{"compound": "Al(111) on KCl(001) (rock salt structure)", "method": "r²SCAN+rVV10", "remark": "this method failed a lab check: a work of adhesion's change between two substrates", "work of separation (WoS) [J/m²]": 0.24, "work of adhesion (limited to the metal's work of cohesion) [J/m²]": 0.24, "Young contact angle θY [°]": 140}
{"compound": "cubic CuBr(110) grown on cubic GaP(110)", "method": "r²SCAN+rVV10", "remark": "not checked against measurements", "valence-band edge of CuBr above that of GaP [eV]": 0.56, "conduction-band edge of CuBr above that of GaP [eV]": -0.35}
{"compound": "junction between Si₁₋ₓGeₓ (x = 0.71875) and Si₁₋ₓGeₓ (x = 0.96875) (substrate: Ge(001))", "method": "HSE06 with spin–orbit coupling", "conduction-band edge of Si₀.₀₃₁₂₅Ge₀.₉₆₈₇₅ above that of Si₀.₂₈₁₂₅Ge₀.₇₁₈₇₅ [eV]": 0.110, "valence-band edge of Si₀.₂₈₁₂₅Ge₀.₇₁₈₇₅ above that of Si₀.₀₃₁₂₅Ge₀.₉₆₈₇₅ [eV]": -0.151, "calculated Eg(Si₀.₂₈₁₂₅Ge₀.₇₁₈₇₅) [eV]": 0.774, "calculated Eg(Si₀.₀₃₁₂₅Ge₀.₉₆₈₇₅) [eV]": 0.733}
{"compound": "cubic TiC(100) deposited on rhombohedral Bi₂Se₃(0001)", "method": "r²SCAN+rVV10", "remark": "this method failed a lab check: work of separation", "work of interfacial separation [J/m²]": 0.41}